Calculated properties

## elemental ruthenium in P6₃/mmc, #194, cleavage along a (0001) plane doped with Ta at Ru sites, 7.9 Ta per nm² or 1 per 2 primitive cells of the plane, neutral cell, cut between atomic planes 2.13 Å apart
r2SCAN+rVV10 on r2SCAN geometries results
remark: not checked against measurements
change in unrelaxed cleavage energy per Ta atom with respect to the pristine crystal: -0.12 eV
critical stress σ_c for rigid cleavage, estimated at the r²SCAN peak-stress opening: 40.4 GPa
peak traction change Δσ_max/σ_max,0 relative to the pure crystal (estimated at the r²SCAN peak opening): -3.9 %